| formula | space group | system | measured | method | remark | result |
|---|---|---|---|---|---|---|
| chromium(III) borate (CrBO3) | R-3c | - | - | DFT-PBEsol | - | max. atomic spin moment ms 2.832 Bohr magnetons |
| vanadium ditelluride (VTe2) | - | nanosheet, +2.25% in-plane uniaxial strain perpendicular to the shortest lattice vector | - | DFT-PBE | - | max. atomic spin moment ms 1.072 Bohr magnetons; strain energy per atom 2.254 meV atom⁻¹; uniaxial stress as force per unit width (positive for tension) 0.752 N/m |
| Sr3Cr2InO8 | Pmm2 | - | - | PBE+U | - | max. atomic spin moment ms 2.540 Bohr magnetons |
| CdMnCl4 | - | nanosheet, uniaxially strained in-plane by +2%, normal to a shortest lattice vector, remaining dimensions unchanged | - | DFT-HSE06 | - | max. atomic spin moment ms 4.574 Bohr magnetons |
| Cr3Tl2Se6O18 | P1 | - | - | DFT-r2SCAN | - | max. atomic spin moment ms 3.610 Bohr magnetons |
| GdRuSn | Pnma | - | - | PBE+U | - | max. atomic spin moment ms 6.940 Bohr magnetons |
| Na2MgMn3O8 | R-3m | - | - | DFT-r2SCAN | - | max. atomic spin moment ms 2.980 Bohr magnetons |
| ordered MnS0.5Se0.5 | R-3m | - | - | DFT-PBE | - | max. atomic spin moment ms 3.992 Bohr magnetons |
| CsNiSn3O8 | Cm | - | - | PBE+U | - | max. atomic spin moment ms 1.500 Bohr magnetons |
| cubic perovskite KMnF3 | Pm-3m | spins ferromagnetic | KMnF3 (perovskite, Pm-3m): ordered moment 5.1 μB (for Mn, neutron diffraction) | rev-vdW-DF2+U | - | max. atomic spin moment ms 4.684 Bohr magnetons |
| Rb4Cr5O12 | P1 | - | - | PBE+U | - | max. atomic spin moment ms 2.960 Bohr magnetons |
| Cs2CrMnF10 | Pmc21 | - | - | PBE+U | - | max. atomic spin moment ms 2.950 Bohr magnetons |
| Nb3TiO8 | C2/m | - | - | rSCAN | doubtful | max. atomic spin moment ms 0.545 Bohr magnetons |
| vanadium monoxide (VO) | R-3m | - | - | DFT-PBE | - | max. atomic spin moment ms 1.887 Bohr magnetons |
| Ba2TiVS6 | P-3m1 | +2% (0001) biaxial strain, out-of-plane dimension fixed | - | DFT-r2SCAN | - | max. atomic spin moment ms 0.575 Bohr magnetons |
| Bi2V2O7 | Fd-3m | - | - | DFT-r2SCAN | - | max. atomic spin moment ms 1.100 Bohr magnetons |
| AgCrSeTe | R3m | +1.5% isotropic strain within the (0001) plane | - | DFT-PBE | - | max. atomic spin moment ms 2.791 Bohr magnetons |
| ScLaBiFeO6 | R3 | - | - | DFT-HSE06 | - | max. atomic spin moment ms 4.185 Bohr magnetons |
| Mg2FeNi3O8 | R-3m | - | - | DFT-r2SCAN | - | max. atomic spin moment ms 3.940 Bohr magnetons |
| CrN | I4/mmm | - | CrN (NaCl type): ordered moment 2.4 μB (for Cr, low temperature, neutron diffraction) | DFT-PBE | - | max. atomic spin moment ms 2.065 Bohr magnetons |
| LiAgCrF6 | P-31c | - | - | DFT-r2SCAN | - | max. atomic spin moment ms 2.730 Bohr magnetons |
| La2TiBiO6 | R3 | at 4 GPa | - | DFT-PBEsol | - | max. atomic spin moment ms 0.095 Bohr magnetons |
| Ag2CoBi | Fm-3m | lattice fixed to that of Ag2CoSn | - | DFT-PBEsol | - | max. atomic spin moment ms 1.377 Bohr magnetons |
| LiVF4 | I41md | +3.6% (100) biaxial strain, out-of-plane dimension fixed | - | DFT-PBEsol | - | max. atomic spin moment ms 1.503 Bohr magnetons; strain energy per atom 12.05 meV atom⁻¹; ⟨σ∥⟩ (tension positive) 4.590 GPa |
| sarcopside-type Ni3P2O8 | P21/c | - | - | DFT-r2SCAN | - | max. atomic spin moment ms 1.720 Bohr magnetons |
| ordered W0.5Mo0.5VO5 | P-4 | - | - | DFT-PBEsol | - | max. atomic spin moment ms 0.549 Bohr magnetons |
| NiPdPt2Co4O8 | C2/m | - | - | DFT-PBE | doubtful | max. atomic spin moment ms 0.510 Bohr magnetons |
| MnVS3 | C2/m | - | - | DFT (LDA) | - | max. atomic spin moment ms 3.601 Bohr magnetons |
| Rb2K2Co3O5 | P-1 | - | - | DFT-r2SCAN | - | max. atomic spin moment ms 2.520 Bohr magnetons |
| LaBiFe2O6 | R3 | - | - | DFT-HSE06 | - | max. atomic spin moment ms 4.043 Bohr magnetons |
| Sc2FeIr5B2 | P4/mbm | - | - | DFT-PBE | - | max. atomic spin moment ms 3.130 Bohr magnetons |
| Sr2HfMnO6 | P4/mmm | - | - | RPBE | not the ground state | max. atomic spin moment ms 2.736 Bohr magnetons |